Computed values

[r²SCAN] orthorhombic La3Rh2Zn2Si4 (space group Immm, #71): single-crystal elastic constant C11 = 200 GPa, single-crystal elastic constant C12 = 68.1 GPa, single-crystal elastic constant C13 = 60.4 GPa, single-crystal elastic constant C22 = 162 GPa, single-crystal elastic constant C23 = 76.9 GPa, single-crystal elastic constant C33 = 168 GPa
[r2SCAN+U] triclinic Sr6Cr2RuO12 (space group P-1, #2): m* of holes at 10° from the c-axis = 2.0 mₑ, hole effective mass at 10° from the normal to the ac plane = 3.7 mₑ, hole effective mass at 6 degrees from the direction perpendicular to the bc plane = 7.9 mₑ
[r2SCAN+U] monoclinic LaFeWO6 (space group Pc, #7): single-crystal elastic constant C44 = 77.1 GPa, single-crystal elastic constant C55 = 73.5 GPa, single-crystal elastic constant C66 = 51.6 GPa, single-crystal elastic constant C15 = -0.9 GPa, single-crystal elastic constant C25 = 1.2 GPa, single-crystal elastic constant C35 = 1.6 GPa
[r2SCAN+rVV10] cubic Cs2SrGeBr6 (space group Fm-3m, #225): electric field gradient (EFG) Vzz at cesium nuclei = 0.00 ×10²¹ V/m², electric field gradient (EFG) Vzz at strontium nuclei = 0.00 ×10²¹ V/m², electric field gradient (EFG) Vzz at germanium nuclei = 0.00 ×10²¹ V/m², electric field gradient (EFG) Vzz at bromine nuclei = 15.6 ×10²¹ V/m², Br-site field-gradient asymmetry parameter = 0.00, magnitude of CQ(Br) = 116 MHz